Computed values

compound	system	functional	remark	mean Rb–X distance (X = bonded atom) [Å]	effective CN of Rb atoms	mean Nb–X distance (X = bonded atom) [Å]	effective CN of Nb atoms
ilmenite RbNbO3	stress-free, space group R-3	r²SCAN+rVV10	not checked against measurements; the ilmenite-type cell's phonons weren't tested	2.897	7.4	1.982	5.6